{"formula": "gas-phase dissociative electron attachment e⁻ + ZrCl(OMe) → ZrCl⁻ + OCH3", "xc": "PBE0-D3(BJ)//ωB97X-D3(BJ)", "remark": "not checked against measurements; a ground state's spin is unsure", "thermodynamic threshold (T = 0 K) [eV]": 4.07}
{"formula": "interstitial O near the a-HfO2/a-InGaZn4O7 interface", "case": "0.5 Å into the amorphous InGaZn4O7 from interface 1, bonded to 1 Ga + 1 Hf + 1 O at charge 0, bonded to 1 Ga + 1 Hf + 2 Zn at charge -2", "xc": "HSE", "remark": "one site in one model; a metastable level; the glass itself may hold the carrier; this method missed its lab check", "thermodynamic transition level ε(-1/-2) relative to the valence band maximum of amorphous HfO2 [eV]": 1.41, "thermodynamic transition level (-1/-2), energy below the conduction band minimum of amorphous HfO2 [eV]": 4.14}
{"formula": "non-crystalline InGaZnO4 formed by cooling at 270 kelvin per picosecond", "case": "In atom (bonded to 5 O; 3.99 Å from the defect) at interstitial H (charge -1; as H on metal; nearest metals Ga at 1.6 Å, Zn at 2.3 Å, Zn at 2.5 Å, In at 3.1 Å and Ga at 3.1 Å)", "xc": "r²SCAN", "remark": "such values missed their lab check, which had only other elements; a learned potential made the glass; usually not the lowest form at this charge", "indium-115 quadrupolar coupling C_Q [MHz]": 315, "EFG asymmetry parameter η": 0.59}
{"formula": "a-HfO2/a-In3GaZn2O8 stack", "case": "O atom (bonded to 1 Zn at 2.05 Å and 3 In at 2.05 to 2.13 Å; 3.8 Å into the amorphous In3GaZn2O8 from the interface) in a stack", "xc": "r²SCAN ΔSCF on HSE06 geometries", "remark": "atoms' shifts narrowly missed their lab check; one small model of the interface", "O 1s BE shift (reference: mean peak position inside the amorphous In3GaZn2O8 film) [eV]": -0.45}
{"formula": "(001) face of silicon (2×1 structure, rest of the surface covered with H)", "case": "band of the scissor of GeH2 bonded to two Si (one mode per cell) at the reacting site before the step Cl* + H* → HCl(g) (with one atom from each of two neighbouring top atoms that aren't dimerised (GeH-Cl and GeH-H); each site atom also has an outer H), 2.4 nm² supercell", "xc": "GGA-PBEsol", "remark": "not checked against measurements; rough, from few k-points", "IR intensity per cell summed over both in-plane directions [km/mol]": 1.4}
{"formula": "bare (0001)-oriented ruthenium surface", "case": "Si atom (in C4H12N2Si; bonded to 2 N, and to 2 Ru of the surface) of reacted SiH2(NMe2)2 (split into C4H13N2Si (on Ru) and H (on Ru)), adsorbed at an areal density of 0.99/nm²", "xc": "r²SCAN ΔSCF on r²SCAN+rVV10 geometries", "remark": "not checked against measurements; other products may be lower", "core-level Si 2p3/2 binding-energy shift (relative to Si bonded to 2 H and 2 N in gaseous SiH2(NMe2)2, after adding the adsorbate-free surface's work function) [eV]": -1.21, "initial-state part of the Si 2p3/2 shift (relative to Si bonded to 2 H and 2 N in gaseous SiH2(NMe2)2, after adding the adsorbate-free surface's work function) [eV]": 1.81, "final-state (screening) part of the Si 2p3/2 shift (relative to Si bonded to 2 H and 2 N in gaseous SiH2(NMe2)2, after adding the adsorbate-free surface's work function) [eV]": -3.02}
{"formula": "alpha-Al2O3", "sg": "R-3c", "case": "oxygen self-interstitial next to the oxygen self-interstitial, C2 geometry, q = 0", "xc": "r²SCAN", "remark": "the structure may be metastable in r2SCAN", "bond length O-O (the 2nd shortest at the defect) [Å]": 1.370, "length of the defect's shortest O-O bond [Å]": 1.370, "total spin magnetic moment [Bohr magnetons]": 0}
{"formula": "Si dangling bond back-bonded to three Si atoms near the HfO2/Si(001) interface", "case": "0.7 Å into the Si from interface 2, the lower (001) face of Si against HfO2, total charge 0, reaction: Si• + HCl → Si-Cl + H", "xc": "LC-ωPBE", "remark": "one path at one site in one model; the bonds that change differ from those named; the released atom ends up bonded, not free; an end point may not be fully relaxed; the products have a lower arrangement; not checked against measurements", "E_TS − E_FS [eV]": 1.29, "reaction energy ΔE_r (E_FS − E_IS) [eV]": -1.06}
{"formula": "reaction Ti(CH3CH(CH3)O)4(g) + 3 AlH3(N(CH3)3)(g) → Al3Ti(s) + 3 N(CH3)3(g) + 4 CH3C(CH3)O(g) + 13/2 H2(g)", "xc": "RPBE//rev-vdW-DF2", "remark": "this method missed its lab check, putting depositions too far uphill", "reaction energy (electronic) [eV]": 3.78, "free energy change of the reaction at 200 °C, 1 bar of each gas [eV]": -3.32, "free energy change of the reaction at 300 °C, 1 bar of each gas [eV]": -4.61, "free energy change of the reaction at 400 °C, 1 bar of each gas [eV]": -5.91}
{"formula": "β-Si3N4", "sg": "P63/m", "case": "substitutional carbon on the nitrogen site, charge +1, C3 symmetry, atom: the defect's C, with 1 N and 3 Si as neighbours", "xc": "r²SCAN", "Einstein frequency along the stiffest axis (all other atoms fixed) [cm-1]": 811, "middle principal Einstein frequency of the atom with the rest of the lattice held fixed [cm-1]": 810, "single-atom vibrational frequency in the softest direction with all other atoms frozen [cm-1]": 528}
{"formula": "the gas-phase dissociative electron attachment e⁻ + nPrSH → CH3CH2CH2S⁻ + H", "case": "parent molecule: 1-propanethiol", "xc": "PBE0-D3(BJ)//ωB97X-D3(BJ)", "remark": "not checked against measurements", "thermodynamic threshold (T = 0 K) [eV]": 1.74}
{"formula": "cubic (zinc blende) AlN with 4.17% cation substitution by Mg and 4.17% anion substitution by O", "case": "fully relaxed, single Al46Mg2N46O2 SQS", "xc": "r²SCAN", "remark": "not checked against measurements", "a-axis length [Å]": 4.379}
{"formula": "hexagonal wurtzite Al0.67Sc0.33N(0001) slab between the N-terminated (111) surfaces of two TiN electrodes shorted together", "case": "8 cation layers thick, ordered alloy with zigzag minority-cation chains, rocksalt TiN strained to match the film, abrupt interfaces, single domain, layers numbered from the interface the polarization points away from", "xc": "r²SCAN+rVV10", "remark": "not checked against measurements; the electrode is strained by up to 5.6%", "mean QTAIM charge of the cations in cation plane 1 [e]": 2.24, "mean QTAIM charge of the cations in cation plane 2 [e]": 2.24, "mean QTAIM charge of the cations in cation plane 3 [e]": 2.23, "mean QTAIM charge of the cations in cation plane 4 [e]": 2.23, "mean QTAIM charge of the cations in cation plane 5 [e]": 2.23, "mean QTAIM charge of the cations in cation plane 6 [e]": 2.23}
{"formula": "polar orthorhombic (Pca21) HfO2 with Er on 6.25% of the cation sites and compensating vacancies on 1.56% of the O sites", "case": "at zero stress, single quasirandom Hf30Er2O63 supercell without domain walls, tensor axes: 1 long axis, 3 along P (P = 0 in fluorite)", "xc": "HSE", "remark": "not checked against measurements", "second-order elastic constant C11 [GPa]": 361, "second-order elastic constant C22 [GPa]": 403, "second-order elastic constant C33 [GPa]": 401, "second-order elastic constant C23 [GPa]": 130, "second-order elastic constant C13 [GPa]": 106, "second-order elastic constant C12 [GPa]": 141}
{"formula": "dissociation of adsorbed CH3CH2CH2CH into CH3CH2CH2C* and H* on Si-terminated C54 TiSi2(111)", "xc": "rev-vdW-DF2", "length of the breaking C-H bond in the transition state [Å]": 1.66, "magnitude of the imaginary frequency at the transition state in the rigid-slab approximation [cm-1]": 913, "Q_ads^TS (Bader, net) [e]": -1.71, "zero-point energy correction to the forward activation energy [eV]": -0.14}
{"formula": "non-crystalline In2O3", "case": "In atom (bonded to 5 O; 3.19 Å from the defect) at interstitial H (charge -1; as H on metal; nearest metals In at 1.9 Å, In at 2.0 Å, In at 2.9 Å, In at 3.0 Å and In at 3.2 Å)", "xc": "HSE06 on r²SCAN geometries", "remark": "such values missed their lab check, which had only other elements; a learned potential made the glass; usually not the lowest form at this charge; the sign means little, as η is near 1", "indium-115 quadrupolar coupling C_Q [MHz]": 164}
{"formula": "bare (110)-oriented tungsten surface", "case": "C atom (in C8H13Pt; bonded to H and 2 C) of reacted Pt(MeCp)Me3 (split into C8H13Pt (on W) and CH3 (on W)), adsorbed at an areal density of 0.88/nm²", "xc": "r²SCAN+rVV10", "remark": "other products may be lower", "carbon–hydrogen bond length [Å]": 1.08, "lower end of the C–C bond-length range [Å]": 1.39, "upper end of the C–C bond-length range [Å]": 1.45, "height relative to the topmost heavy atom of the surface before adsorption [Å]": 3.1}
{"formula": "added Ti atom in a-W2N", "case": "initial guess: largest voids, structure relaxed, mean across sites", "xc": "RPBE on r²SCAN geometries", "remark": "the same calculation in r2SCAN missed its lab check; a learned potential made the glass; other atoms move most in some hops; the glass settled further at some sites; a lower path may be missing; single hops understate the barrier to diffusion", "lowest single-hop migration barrier [eV]": 1.78, "E_sol at the saddle point of the easiest hop, referenced to bulk Ti [eV]": 0.30}
{"formula": "PbHgSr", "sg": "P63mc", "case": "r2SCAN-relaxed structure", "xc": "LAK + Boltzmann transport with a constant mean free path", "remark": "the same calculation in r2SCAN missed its lab check", "Hall carrier concentration n_H at 295 K (from the magnitude of the mean R_H) [×10²² cm⁻³]": 0.0718, "Hall mobility per nanometre of carrier mean free path (T = 295 K) [cm² V⁻¹ s⁻¹]": 8.07}
{"formula": "uncharged 180° domain wall in an NbOI2-type monolayer of NbOBr2", "case": "at +4% strain along the metal-oxygen chain axis with the other axis held, started between two pairs of chains, two walls per 2 cells", "xc": "r²SCAN+rVV10", "remark": "not checked against measurements; the wall may be at a saddle, and functionals differ widely", "domain-wall energy per unit length (negative when stripes are favoured) [meV/Å]": 0.75, "maximum polar displacement between domain walls normalized to the single-domain value": 1}
{"formula": "the gas-phase oxidative addition Ru(tmm)(CO)2 + CH3OH → RuH(CH3O)(tmm)(CO)2", "case": "tmm: trimethylenemethane", "xc": "transition-state theory with Eckart tunneling on r²SCAN-D4//ωB97X-D3(BJ)", "remark": "the same calculation in ωB97M-V missed its lab check on rates; may be far slower at low pressure", "log10 of the high-pressure-limit rate constant (cm³ molecule⁻¹ s⁻¹) at 100 °C": -24.3, "log10 of the high-pressure-limit rate constant (cm³ molecule⁻¹ s⁻¹) at 200 °C": -22.3, "log10 of the high-pressure-limit rate constant (cm³ molecule⁻¹ s⁻¹) at 300 °C": -20.9, "log10 of the high-pressure-limit rate constant (cm³ molecule⁻¹ s⁻¹) at 400 °C": -19.9}
{"formula": "reaction MoH2(cyclo[C(CHCH3)CHCHCHCH])(EtCp)* → MoH2(EtCp)* + cyclo[C(CHCH3)CHCHCHCH]* on Mo(110)", "xc": "r²SCAN+rVV10//rev-vdW-DF2", "remark": "this method puts whole depositions too far uphill", "surface reaction energy ΔE, each adsorbate in its own cell [eV]": -0.33}
{"formula": "bare (111)-oriented copper surface", "case": "N atom (bonded to 3 C; one of 2 alike) of intact adsorbed 1,3-dimethylimidazol-2-ylidene, adsorbed at an areal density of 1.14/nm²", "xc": "RPBE ΔSCF on r²SCAN+rVV10 geometries", "remark": "its lab check passed, but had no case like this; the hole is probably overscreened in this small cell", "binding energy of the N 1s photoemission line (zero at the Fermi level, calibrated using one measured line) [eV]": 400.94}
{"formula": "reaction Co(EtCp)* + H* → Co* + EtCpH* on Al/Co-terminated CoAl(110)", "case": "EtCpH: 1-ethylcyclopentadiene", "xc": "harmonic transition-state theory on rev-vdW-DF2", "remark": "this method missed its lab check on barriers; the program warned about an electronic state; the saddle is only one stage's, and another may be higher; DFT didn't follow the whole path", "log10 of the reverse rate constant in s⁻¹ at 300 °C, per site at unit coverages": 3.5}